Simulation summary

| Formula | System | Theory | Remark | Electronic energy of the post-reaction complex with respect to the separated reactants [kJ mol⁻¹] |
|---|---|---|---|---|
| the aqueous cleavage of the Si-N bond of Si(NH2)2F-NHSiH3 (a cluster model of silicon nitride) by HF2⁻ | 1 further explicit water, etchant at 1 mol/L, associative path | ωB97M-V/SMD//B3LYP-D4 | this method missed its lab check; with so few waters the separated reactants lie too high, so the etchant seems too reactive | -110.6 |
| the aqueous cleavage of the Si-O bond of Si(OSiH3)F2-OSiH3 (a cluster model of SiO2) by two HF | 3 further explicit waters, etchant at 1 mol/L, its parts already together, associative path | ωB97M-V/SMD//B3LYP-D4 | this method missed its lab check | -65.7 |
| H3PO4 attack on a Si(CH3)2(NH2)-NHSiH3 cluster representing SiCN with Si–N bond rupture in aqueous medium | 3 additional explicit water molecules, 1 M etchant, associative mechanism | ωB97M-V/SMD//B3LYP-D4 | this method missed its lab check | -118.4 |
| the aqueous cleavage of the Si-N bond of Si(NH2)2F-NH2 (a cluster model of silicon nitride) by acid hydrolysis with H3O⁺ | 3 further explicit waters, etchant at 1 mol/L, associative path | ωB97M-V/SMD//B3LYP-D4 | this method missed its lab check | -212.3 |
| aqueous-phase scission of the vanadium–oxygen bond in VO(OH)2-OVO(OH)2 (a molecular model for V2O5) by the F⁻ ion | explicit solvation by 3 further H2O, 1 mol dm⁻³ etchant, mechanism in which the metal first coordinates the new ligand | ωB97M-V/SMD//B3LYP-D4 | this method missed its lab check; includes the metal's uptake of water; the metal may hold too few waters; forms with a further bridge, which can be much lower, were left out | -79.9 |
| aqueous cleavage of the Sn-O bond of Sn(OH)3-OZn(OH)(H2O)2 (a cluster model of an oxide of In, Ga, Zn or Sn, such as IGZO or ITO) by H2O2 (keeping its O-O bond) | explicit solvation by 3 further H2O, 1 mol dm⁻³ etchant, mechanism in which the metal first coordinates the new ligand | ωB97M-V/SMD//B3LYP-D4 | this method missed its lab check; includes the metal's uptake of water; the metal may hold too few waters; forms with a further bridge, which can be much lower, were left out | -122.4 |
| aqueous cleavage of the B-N bond of B(OH)2-NHB(NH2)2 (a cluster model of boron nitride) by water (helped by H3PO4) | 3 additional explicit water molecules, 1 M etchant, associative mechanism | ωB97M-V/SMD//B3LYP-D4 | this method missed its lab check | -94.1 |
| the aqueous cleavage of the B-O bond of B(OH)2-OSi(OH)3 (a cluster model of borosilicate glass) by HF with H3O⁺ | 3 further explicit waters, etchant at 1 mol/L, its parts already together, associative path | ωB97M-V/SMD//B3LYP-D4 | this method missed its lab check | -52.6 |
| the aqueous cleavage of the Si-O bond of Si(OH)3-OHf(OH)3 (a cluster model of a silicate of Hf) by water (helped by H3PO4) | 3 further explicit waters, etchant at 1 mol/L, associative path | ωB97M-V/SMD//B3LYP-D4 | this method missed its lab check; includes the metal's uptake of water; the metal may hold too few waters; forms with a further bridge, which can be much lower, were left out | -161.8 |
| the aqueous cleavage of the Al-Sb bond of Al(OH)2(H2O)-SbH2 (a cluster model of AlSb) by HCl | 3 further explicit waters, etchant at 1 mol/L, its parts already together, a path on which the metal first binds the new group | ωB97M-V/SMD//B3LYP-D4 | this method missed its lab check; includes the metal's uptake of water; the metal may hold too few waters | -137.5 |
| the aqueous cleavage of the Si-N bond of Si(NHSiH3)(OSiH3)(OH)-NHSiH3 (a cluster model of silicon oxynitride) by OH⁻ | 3 further explicit waters, etchant at 1 mol/L, associative path | ωB97M-V/SMD//B3LYP-D4 | this method missed its lab check | -108.2 |
| HF attack on a Ga(OH)2(H2O)-PH2 cluster representing GaP with Ga–P bond rupture in aqueous medium | explicit solvation by 3 further H2O, 1 mol dm⁻³ etchant, mechanism in which the metal first coordinates the new ligand | ωB97M-V/SMD//B3LYP-D4 | this method missed its lab check; includes the metal's uptake of water; the metal may hold too few waters | -74.6 |